Computed values

Compound & Space group & Case & Functional & Remark & WF [eV] \\
\hline
Ti₃Ru₂Pt & P4/mmm, no. 123 & (101) surface, 8.8 Å film & r2SCAN+rVV10+SOC & - & 3.75 \\
TiNi₃Zn₂ & P-3m1, no. 164 & (10-10) surface, 7.1 Å film & r2SCAN+rVV10 & - & 4.10 \\
LaAu₂Ag₂ & I4/mmm, no. 139 & (100) surface, 8.0 Å film & DFT-r2SCAN & - & 3.53 \\
HfAu5 & C2/m & (100) surface, 17.6 Å film & r2SCAN+SOC & - & 4.97 \\
Rh8Sn & I4/mmm & (110) surface, 11.5 Å film & DFT-r2SCAN & - & 4.92 \\
Heusler NbNi2Ga & Fm-3m & (110) surface, 6.3 Å film & MS1 & - & 4.34 \\
Pt₃Cu₂ & P4/m, no. 83 & (110) surface, 12.9 Å film & DFT-HSE06 & - & 4.90 \\
MgAg₂Cu & I-4m2, no. 119 & (100) surface, 3.9 Å film & DFT-PBEsol & doubtful & 4.07 \\
Cu₂Sb₂S₅ & - & antimony-site cadmium in a sheet, 1 in 8 & N12 & doubtful & 5.77 \\
Hf₄AuC₂P & P-6m2, no. 187 & (11-20) surface, 5.0 Å film & DFT-PBEsol & - & 3.81 \\
Nb₂V₃Fe & P6₃/mmc, no. 194 & (10-10) surface, 8.6 Å film & DFT-r2SCAN & - & 4.21 \\
W2Mo8Cr & C2/m & (100) surface, 22.9 Å film & DFT (LDA) & - & 4.04 \\
Ni₅Si & Cmmm, no. 65 & (010) surface, 20.4 Å film & AM05 & - & 4.59 \\
Si₂Te & Cmcm, no. 63 & sheet, 3 layers & r2SCAN+rVV10 & - & 4.14 \\
Y₃AgZn₂ & P4/mmm, no. 123 & (110) surface, 10.0 Å film & DFT-PBEsol & - & 3.46 \\
Hf2PdCu2 & P4/mbm & (100) surface, 6.8 Å film & OFR2 & - & 3.81 \\
Pt₂Au & I4/mmm, no. 139 & (110) surface, 5.9 Å film & DFT-HSE06 & - & 5.49 \\
BaPtGe₃ & I4mm, no. 107 & (100) surface, 6.8 Å film & DFT-HSE06 & - & 3.68 \\
Ba₃Sr₂Pt & - & (100) film, about 9 Å thick (on the ordered crystal's own axes), with Rb for the outermost Ba & DFT-r2SCAN & - & 2.24 \\
HgZnO₂ & R-3m, no. 166 & (10-10) surface, 4.6 Å film & DFT (LDA) & - & 4.53 \\
Pd₈Al₂Sb & C2/m, no. 12 & (100) surface, 13.2 Å film & BEEF-vdW & - & 4.69 \\
RbKPt₂O₄ & Amm2, no. 38 & (010) surface, 4.7 Å film & DFT-r2SCAN & doubtful & 3.13 \\
MgIrP & P2₁/c, no. 14 & (010) surface, 7.7 Å film & DFT-r2SCAN & - & 4.31 \\
Ta₃WMo₈ & Immm, no. 71 & (001) surface, 9.5 Å film & SCAN+rVV10 & - & 4.16 \\